First-principles data

tetragonal (P42/nmc) HfO₂ co-doped with 6.25 at.% Y and 6.25 at.% V (cation basis), zero stress, one Hf₂₈Y₂V₂O₆₄ special quasirandom structure (SQS) | LDA (remark: the same calculation in r2SCAN+rVV10 missed its lab check; the tetragonal cell is distorted, and is tetragonal only on average) | energy relative to the polar Pca21 phase -10.8 meV per formula unit
antipolar Pbca-Hf₀.₅Zr₀.₅O₂ with 3.12% of the host cations replaced by germanium and 3.12% by cerium, zero stress, one Hf₁₅Zr₁₅GeCeO₆₄ special quasirandom structure (SQS) | PBEsol (remark: not checked against measurements) | energy relative to the polar Pca21 phase 1.8 meV per formula unit
monoclinic HfO₂ of space group P21/c doped with La at a 3.12% cation-site fraction and H at a 1.56% anion-site fraction, zero stress, one Hf₃₁LaO₆₃H special quasirandom structure (SQS) | r2SCAN (remark: not checked against measurements) | energy relative to the polar Pca21 phase -46.8 meV per formula unit
Sc-Mo co-doped Pbcn HfO₂ (12.5 cat.% Sc, 6.25 cat.% Mo), zero stress, one Hf₂₆Sc₄Mo₂O₆₄ special quasirandom structure (SQS) | LDA (remark: not checked against measurements) | energy relative to the polar Pca21 phase 91.0 meV per formula unit
Tb-doped m-ZrO₂ (P21/c), 6.25 cat% Tb, with 1.56% compensating O vacancies, zero stress, one Zr₃₀Tb₂O₆₃ special quasirandom structure (SQS) | r2SCAN (remark: not checked against measurements) | energy relative to the polar Pca21 phase -40.2 meV per formula unit
tetragonal (P42/nmc) HfO₂ co-doped with 6.25 at.% Mg and 12.5 at.% Ta (cation basis), zero stress, one Hf₂₆Ta₄Mg₂O₆₄ special quasirandom structure (SQS) | r2SCAN+rVV10 (remark: this method missed its lab check; the tetragonal cell is distorted, and is tetragonal only on average) | energy relative to the polar Pca21 phase 57.2 meV per formula unit
antipolar Pbca-Hf₀.₅Zr₀.₅O₂ with 3.12% of the host cations replaced by lanthanum and 3.12% by phosphorus, zero stress, one Hf₁₅Zr₁₅LaPO₆₄ special quasirandom structure (SQS) | PBEsol (remark: not checked against measurements) | energy relative to the polar Pca21 phase 7.0 meV per formula unit
antipolar Pbca Hf₀.₅Zr₀.₅O₂ co-doped with 3.12% Y on the cation sublattice and 1.56% H on the anion sublattice, zero stress, one Zr₁₆Hf₁₅YO₆₃H special quasirandom structure (SQS) | HSE06 on r2SCAN+rVV10 geometries (remark: not checked against measurements) | energy relative to the polar Pca21 phase -7.6 meV per formula unit
Sr-W co-doped Pbcn HfO₂ (3.12 cat.% Sr, 3.12 cat.% W), zero stress, one Hf₃₀SrWO₆₄ special quasirandom structure (SQS) | r2SCAN (remark: not checked against measurements) | energy relative to the polar Pca21 phase 5.1 meV per formula unit
non-polar orthorhombic (Pbcn) ZrO2 with S on 3.12% of the anion sites, fully relaxed Zr₃₂O₆₂S₂ supercell | PBEsol (remark: not checked against measurements) | energy relative to the polar Pca21 phase 77.7 meV per formula unit
monoclinic ZrO₂ of space group P21/c doped with V at a 12.5% cation-site fraction and N at a 6.25% anion-site fraction, zero stress, one Zr₂₈V₄O₆₀N₄ special quasirandom structure (SQS) | LDA (remark: not checked against measurements; the polar phase is strongly distorted; a more distorted form of the stress-free polar phase is lower) | energy relative to the polar Pca21 phase -27.9 meV per formula unit
Ba-Ta co-doped m-ZrO₂ (P21/c), 6.25 cat% Ba and 12.5 cat% Ta, zero stress, one Zr₂₆Ta₄Ba₂O₆₄ special quasirandom structure (SQS) | LDA (remark: not checked against measurements) | energy relative to the polar Pca21 phase -42.0 meV per formula unit
tetragonal (P42/nmc) phase of Hf₀.₅Zr₀.₅O₂ doped with Ho on 6.25% of cation sites, with 1.56% of the O sites vacant for charge compensation, zero stress, one Hf₁₅Zr₁₅Ho₂O₆₃ special quasirandom structure (SQS) | r2SCAN+rVV10 (remark: this method missed its lab check) | energy relative to the polar Pca21 phase 19.3 meV per formula unit
tetragonal (P42/nmc) ZrO2 with Sc on 9.38% of the cation sites and V on 9.38% of the cation sites, stress-free, one quasi-random Zr26Sc3V3O64 cell | HSE06 on r2SCAN+rVV10 geometries (remark: the same calculation in r2SCAN+rVV10 missed its lab check) | energy relative to the polar Pca21 phase -32.8 meV per formula unit
monoclinic (P21/c) ZrO₂ with S on 1.56% of the anion sites, fully relaxed Zr₃₂O₆₃S supercell | r2SCAN (remark: not checked against measurements) | energy relative to the polar Pca21 phase -51.2 meV per formula unit
antipolar orthorhombic (Pbca) HfO2 with La on 12.5% of the cation sites and compensating vacancies on 3.12% of the O sites, with the dopants filling adjacent cation planes in turn, normal to the polar phase's a axis, fully relaxed Hf₂₈La₄O₆₂ supercell | r2SCAN+rVV10 (remark: not checked against measurements) | energy relative to the polar Pca21 phase -25.6 meV per formula unit